Computed values

Formula; Space group; System; Functional; E_vac − EF [eV]
tetragonal Al2 La1 Pd2; P4/nmm, #129; (100) surface plane; r2SCAN; 3.88
MnGa2; P4/mmm; (110) surface; r2SCAN; 3.87
hexagonal Ge3 Nb2 Ti3; P6_3/mcm, #193; (0001) surface plane; r2SCAN; 3.49
orthorhombic Cr1 Cu1 Ge5 Ti4; I222, #23; (100) surface plane; r2SCAN; 4.86
monoclinic Ge1 Si1 Ti1; C2/c, #15; (130) surface plane; r2SCAN; 4.20
tetragonal B2 V3; P4/mbm, #127; (111) surface plane; r2SCAN; 4.62
Sc2NiSi; P21/m; (100) surface, no spin; r2SCAN; 3.26
FeB-type ThSi; -; (001) surface plane; PBEsol; 3.23
Co3Al2Ge2; Immm; (101) surface; r2SCAN; 4.92
orthorhombic Fe3B; -; (111) surface plane; r2SCAN; 4.03
RbIn4; I4/mmm; (102) surface; r2SCAN; 3.29
hexagonal B1 Pd2 Sc1; P6_222, #180; (11-20) surface plane; r2SCAN; 4.10